Si diffusion along the Σ9 (114)[1-10] symmetric tilt grain boundary in bcc W by RPBE (remark: the same calculation in r2SCAN missed its lab check) → ΔE for moving the solute from its most stable bulk W site to the segregation site (negative = downhill) -1.53 eV